Calculated properties

formula & case & theory & remark & average BEC of O along a [e] & mean Born effective charge Z*$_{bb}$ of O [e] & mean cc component of the Born effective charge tensor of O [e] \\
\hline
Ruddlesden-Popper phase Sr$_{5}$Ti$_{4}$O$_{13}$ with 2 La-for-Sr and 2 Na-for-Sr substitutions per 2 formula units & lowest-energy ordering found, relaxed to zero stress, SG P1, in-plane axes of the ideal Ruddlesden-Popper cell labeled a ≤ b & PBEsol on r2SCAN+rVV10 geometries & not checked against measurements; its symmetry isn't settled & -3.05 & -3.05 & -2.70 \\
cell of 16 SrO formula units in the NaCl structure with 2 Ba substituting for Sr & one quasi-random cell, stress-free, space group Fmmm, pseudocubic axes a ≤ b ≤ c & PBEsol on r2SCAN+rVV10 geometries & not checked against measurements & -2.49 & -2.49 & -2.49 \\
BaZrO$_{3}$ in the perovskite structure with 1 vacant Zr site and 2 vacant O sites for every 8 formula units & min-energy config. found, stress = 0, SG Pm, axes a$_{pc}$ ≤ b$_{pc}$ ≤ c$_{pc}$ & PBEsol on r2SCAN+rVV10 geometries & not checked against measurements & -2.72 & -2.72 & -2.73 \\